According to r²SCAN ΔSCF on r²SCAN+rVV10 geometries, a surface Pt atom (bonded to 9 Pt, and to Br of the adsorbate; level with the adsorbate-free surface's top heavy atom; one of 3 alike) beside reacted HBr (split into Br (on Pt) and H (on Pt)) on pristine platinum (111) substrate (at a coverage of 0.94/nm²) (remark: other products may be lower) has a Pt 4f7/2 BE (vs. E_F, one-point calibration to experiment) of 70.98 eV, a Pt 4f7/2 binding energy shift relative to the substrate peak of -0.08 eV, an initial-state Pt 4f7/2 chemical shift referenced to the substrate signal of -0.22 eV and a final-state relaxation term in BE(Pt 4f7/2) − BE(substrate Pt 4f7/2) of 0.14 eV.
According to PBEsol ΔSCF on r²SCAN+rVV10 geometries, a Pt atom (bonded to 4 C, and to 2 Ge of the surface) of intact adsorbed Pt(MeCp)Me3 on bare Ge(100) in the p(2×2) buckled-dimer reconstruction (at a coverage of 0.78/nm²) (remark: its lab check passed, but had no case like this; partly dissociated, with a bond stretched by over 18%; its calibration, in a metal, may not carry over; at best metastable, as a reacted form is lower; less sure for a transition metal in a compound) has a binding energy E_b of the platinum 4f7/2 level with respect to the vacuum level of the surface without adsorbates (calibrated to one measured line) of 77.36 eV.